DFT results

Crystal; Space group; System; Method; Calculated band gap [eV]
Sc6IrRuPt4; C2/m, #12; -; HISS; 0.00
Ru3Al5; Pmm2, #25; -; DFT-LDA; 0.00
pyrite-type MgSe2; Pa-3, #205; -; M08-HX; 4.95
Zr6N2O; P-31m, #162; -; DFT-LDA; 0.00
VReAs; P4/nmm, #129; -; DFT (PBEsol); 0.00
Hf3In; Pm-3n, #223; under 6 GPa pressure; SG4; 0.00
VRuPt2; P4/mmm, #123; in the VFePt2 lattice; WC; 0.00
LuAl2Si2; P-3m1, #164; +1.6% biaxial strain in (0001), no Poisson relaxation; HSE06 hybrid DFT; 0.00
K3TaSeTe3; R3m, #160; uniaxial strain ε = +1.6% along [1-100]; DD-r2SCANH; 2.75
Ag3In2Ge; P6/mmm, #191; -; HSE06 hybrid DFT; 0.00
ordered AgI0.25Cl0.75; Pm-3m, #221; -; DFT (PBEsol); 0.47
BSi2As; I-42d; -0.75% biaxial strain in the (001) plane; evGW0@r2SCAN; 0.66
ordered BeHgSe1.5Te0.5; R3m, #160; -; r2SCAN meta-GGA; 0.00
stannite-type Cu2CdSiTe4; -; biaxially strained by +2% in the (110) plane; DFT (PBEsol); 0.16
Cs2LiAlCl6; Fm-3m, #225; biaxially strained by +0.75% in the (111) plane; vdW-DF-cx; 3.83
CaNiAsN; P4/nmm, #129; -; r2SCAN+SOC; 0.00